crystal	case	functional	remark	result
gaseous Sr(C5Me5)2	name: bis(pentamethylcyclopentadienyl)strontium	binary-encounter-Bethe (BEB) theory on G0W0 levels//ωB97X-D3(BJ)	not checked against measurements	electron-impact ionization rate coefficient (Maxwellian electrons, kT = 2 eV) 3.9e-15 m³/s; electron-impact ionization rate coefficient (Maxwellian electrons, kT = 3 eV) 2.1e-14 m³/s; electron-impact ionization rate coefficient (Maxwellian electrons, kT = 5 eV) 1.1e-13 m³/s; electron-impact ionization rate coefficient (Maxwellian electrons, kT = 10 eV) 4.7e-13 m³/s
clean anatase-TiO2(101) slab	N atom (in C4H12HfN2; bonded to 2 C and Hf) of the adsorbed product of the step Hf(NMe2)3* → Hf(NMe2)2* + NMe2* (earlier: Hf(NMe2)4 dissociates at its bond to NMe2), adsorbate coverage of 0.86 per nm²	r2SCAN+rVV10	the product may have lower forms	bond length N-C 1.45 Å; bond length N-Hf 2.04 Å; height above the adsorbate-free surface's top heavy atom 3.0 Å